First-principles data

compound; case; theory; remark; core-level Ga 2p3/2 binding energy (from the vacuum level of the adsorbate-free surface, calibrated to one measured line) [eV]
clean GaN(10-10) surface; "surface Ga atom (bonded to 3 N, and to O of the adsorbate; 0.1 Å below the adsorbate-free surface's top heavy atom; one of 2 alike) beside reacted H2O2 (split into HO2 (on Ga) and H (on N)), coverage 1.01 per nm²"; PBEsol ΔSCF on r2SCAN+rVV10 geometries; "its lab check passed, but had no case like this; its calibration, in a metal, may not carry over; other products may be lower"; 1121.85
clean β-Ga2O3(010) surface; "surface Ga atom (bonded to 3 O, and to F of the adsorbate; 0.1 Å below the adsorbate-free surface's top heavy atom; one of 3 alike) beside reacted NF3 (split into NO (with O from the slab, with no bond to the surface) and 3 × F (on Ga)), coverage 0.73 per nm²"; HSE06 ΔSCF on r2SCAN+rVV10 geometries; "its lab check passed, but had no case like this; the surface is metastable, as it has a lower form; its calibration, in a metal, may not carry over; other products may be lower"; 1123.64